Calculated properties

Within r2SCAN, Rh₅Zn₄Ga (space group P4/mmm, no. 123) is found to have a colour CIELAB (L*) of 75, a colour CIELAB (a*) of -1, a colour CIELAB (b*) of -1 and a colour CIELAB (C*) of 1.